{"compound": "MgSeO4", "space_group": "Pnma, no. 62", "system": "point defect H_O (site 3 of 3), 1 in 32", "method": "r2SCAN+D4", "substitutional energy [eV]": 3.63}
{"compound": "ordered Mg0.5Zn0.5Sc", "space_group": "P4/mmm, no. 123", "method": "DFT-HSE06", "near-Fermi-level density of states (DOS, window half-width ≈ 0.4 eV) [states/eV per atom]": 0.640}